First-principles data

With r2SCAN+rVV10 with HSE06 band edges, we obtain for tetragonal GeO$_2$(101) covered by monoclinic LaVO$_4$(011) a hole barrier from the film into the substrate of -0.41 eV and an electron barrier from the substrate into the film of 0.96 eV.
With r2SCAN+rVV10 with HSE06 band edges, we obtain for corundum-type Mg$_4$Nb$_2$O$_9$(0001) covered by hexagonal BN(0001) a hole barrier from the film into the substrate of -1.04 eV and an electron barrier from the substrate into the film of -0.77 eV.
With r2SCAN with hybrid band edges, we obtain for amorphous Ti0.8Tm0.2O1.9 on 4H-SiC (remark: a learned potential made the glass; this method failed a lab check: barrier for electrons; 4f levels left out) an electron injection barrier of -0.331 eV.
With r2SCAN+rVV10 with HSE06 band edges, we obtain for D03 Fe$_3$Si(111)/tetragonal Ga$_2$Te$_5$(100) (remark: this method failed a lab check: a barrier's change between two metals on one substrate) an n-type Schottky barrier height of 0.47 eV and a p-type Schottky barrier height of 1.02 eV.
Calculations on a Ni(001)/HfO$_2$(001) (baddeleyite type) stack with r2SCAN+rVV10 (remark: this method failed a lab check: a work of adhesion's change between two substrates) yield an interfacial cleavage energy of 1.91 J m-2, a work of adhesion (capped at twice the metal surface energy) of 1.91 J m-2 and a Young's contact angle of 110 degrees.
Calculations on the interface of In$_{0.75}$Ga$_{0.25}$P with In$_{0.6875}$Ga$_{0.3125}$As, pseudomorphic on InP(001) with HSE06 with spin–orbit coupling yield an electron barrier from the first layer into the second layer of -0.456 eV, a hole barrier from the first layer into the second layer of -0.404 eV, a calculated E$_g$(first layer) of 1.337 eV and a calculated E$_g$(second layer) of 0.477 eV.
With DFT (r2SCAN), we obtain for ScSi on InP(110) an interface energy E$_{int}$ of -0.08 J m-2.
With r2SCAN+rVV10 with HSE06 band edges, we obtain for Pm-3m YPd3(111) on I-42d SiO2(101) (remark: this method failed a lab check: a barrier's change between two metals on one substrate) an n-type Schottky barrier height of 2.97 eV and a p-type Schottky barrier height of 4.86 eV.
Calculations on B substituting for Si at the Si(001)/SiO$_2$ interface (dimer-containing model) (2D concentration of 0.42×10¹⁴ atoms per cm²) with DFT (r2SCAN) (remark: includes band bending; an idealized interface; this method failed its lab check) yield a dopant-induced potential step at the SiO$_2$/Si interface (positive when SiO$_2$ bands rise relative to Si) of 0.36 eV.
With r2SCAN with HSE06 band edges, we obtain for NbAl$_3$ on ZnO(000$\bar{1}$) (remark: this method failed its lab check) an n-type Schottky barrier height of -0.04 eV and a p-type Schottky barrier height of 2.53 eV.
With r2SCAN+rVV10 with HSE06 band edges, we obtain for Pm-3m Cu3Au(100) on Fm-3m BaO(100) (remark: this method failed a lab check: a barrier's change between two metals on one substrate) an n-type Schottky barrier height of 0.46 eV and a p-type Schottky barrier height of 2.77 eV.
Calculations on an In(101)/fluorite-structured CaF$_2$(110) stack with r2SCAN+rVV10 (remark: this method failed a lab check: a work of adhesion's change between two substrates) yield an interfacial cleavage energy of 0.42 J m-2, a work of adhesion (capped at twice the metal surface energy) of 0.42 J m-2 and a Young's contact angle of 101 degrees.
Calculations on Fm-3m Ir(100) on I4/mmm Sr2ZnN2(001) with r2SCAN+rVV10 (remark: this method failed a lab check: work of separation) yield a work of separation (WoS) of 1.51 J m-2.
With r2SCAN+rVV10, we obtain for the hexagonal La(0001)/rhombohedral Sb(0001) interface a work of separation (WoS) of 1.36 J m-2, a minimum distance across the interface d$_{min}$ of 3.05 angstrom and a ΔΦ (film relative to the substrate) of -0.85 eV.
Calculations on CuTe on Ge(001) with r2SCAN with HSE06 band edges (remark: this method failed its lab check) yield an n-type Schottky barrier height of 0.33 eV and a p-type Schottky barrier height of 0.32 eV.
With r2SCAN+rVV10 with HSE06 band edges, we obtain for GaSe on HfSeS an electron barrier from the bottom layer into the top layer of 1.365 eV.
Calculations on Ta(110) on Al-ended LiAlO2(101) (γ-LiAlO2 structure) with r2SCAN+rVV10 yield an interface spacing of 1.94 angstrom.
Calculations on IrSn on BeTe(001) with r2SCAN with HSE06 band edges (remark: this method failed its lab check) yield an n-type Schottky barrier height of 1.77 eV and a p-type Schottky barrier height of 0.64 eV.
Calculations on La(001) on NiSi2(111) (fluorite structure) with r2SCAN+rVV10 (remark: this method failed its lab check) yield an interfacial cleavage energy of 3.09 J m-2, a work of adhesion (capped at twice the metal surface energy) of 1.68 J m-2 and a Young's contact angle of 0 degrees.
With hybrid DFT (HSE06), we obtain for Al(001) contact on Si(001) with interfacial Si replaced by As (2D concentration of 1.69×10¹⁴ atoms per cm²) (remark: the contact is strongly strained; the reference site may not be converged; a lone dopant may differ; an idealized interface; the same calculation in r2SCAN failed its lab check) an interface segregation energy E$_{seg}$ with respect to bulk Si of -1.50 eV.
Calculations on the tetragonal Ba$_2$Nb$_5$O$_9$(001)/tetragonal Ba$_4$Sb$_2$O(001) interface with r2SCAN+rVV10 (remark: this method failed a lab check: work of separation) yield a work of separation (WoS) of 0.91 J m-2.
With r2SCAN+rVV10 with HSE06 band edges, we obtain for α2-Ti$_3$Al(0001)/fluorite CaF$_2$(111) (remark: this method failed a lab check: a barrier's change between two metals on one substrate) an n-type Schottky barrier height of 2.42 eV and a p-type Schottky barrier height of 7.08 eV.
With r2SCAN+rVV10, we obtain for the delafossite PtCoO$_2$(01$\bar{1}$2)/NaTl-type LiGa(110) interface a work of separation (WoS) of 2.50 J m-2, a minimum distance across the interface d$_{min}$ of 1.80 angstrom and a ΔΦ (film relative to the substrate) of 0.94 eV.
Calculations on rock-salt ThSe(100)/antiperovskite Na$_3$OCl(100) with r2SCAN+rVV10 with HSE06 band edges (remark: this method failed a lab check: a barrier's change between two metals on one substrate) yield an n-type Schottky barrier height of 0.13 eV and a p-type Schottky barrier height of 3.54 eV.
Calculations on Pt$_7$Cu on Ge(001) with r2SCAN with HSE06 band edges (remark: this method failed its lab check) yield an n-type Schottky barrier height of 0.80 eV and a p-type Schottky barrier height of -0.15 eV.
Calculations on the monoclinic TaSe$_3$(10$\bar{1}$)/tetragonal Ba$_2$ZnN$_2$(101) interface with r2SCAN+rVV10 (remark: this method failed a lab check: work of separation) yield a work of separation (WoS) of 0.67 J m-2.
With DFT (r2SCAN), we obtain for amorphous SiO$_2$/largely crystalline HfO$_2$ with an oxide layer of Pm (dose 3.6×10¹⁴ cations/cm²) (remark: a learned potential made the glass; this method failed its lab check) a Vth change of -0.421 V, an added thickness of 1.314 angstrom and an energy difference ΔE per cation relative to the parent oxide crystal of -0.361 eV.
With r2SCAN+rVV10 with HSE06 band edges, we obtain for Pnma Sr2Sn(001) on Cmc21 ZrGeTe4(010) a hole barrier from the film into the substrate of -0.14 eV and an electron barrier from the substrate into the film of -0.25 eV.
With r2SCAN+rVV10, we obtain for Fm-3m NdTe(100) on P-3m1 Mg3Nb6O11(01-12) a minimum distance across the interface d$_{min}$ of 2.24 angstrom and an interface dipole (ID) of 0.27 eV.
Calculations on the tetragonal Sn(101)/tetragonal NbO$_2$(100) interface with r2SCAN+rVV10 yield a minimum distance across the interface d$_{min}$ of 2.14 angstrom and an interface dipole (ID) of 0.34 eV.
Calculations on the CsCl-type LiTl(110)/trigonal Se(10$\bar{1}$0) interface with r2SCAN+rVV10 (remark: this method failed a lab check: work of separation) yield a work of separation (WoS) of 1.74 J m-2.
Calculations on tetragonal MgSiAs$_2$(110) covered by monoclinic Sc$_2$Si$_2$O$_7$(010) with r2SCAN+rVV10 with HSE06 band edges yield a hole barrier from the film into the substrate of -3.59 eV and an electron barrier from the substrate into the film of 1.04 eV.